First-principles data

| Formula | Theory | Remark | Thermochemical threshold energy at 0 K [eV] |
|---|---|---|---|
| gas-phase dissociative electron attachment e⁻ + B(allyl)Me2 → BMe2⁻ + allyl | CCSD(T)//ωB97X-D3(BJ) | not checked against measurements | 3.59 |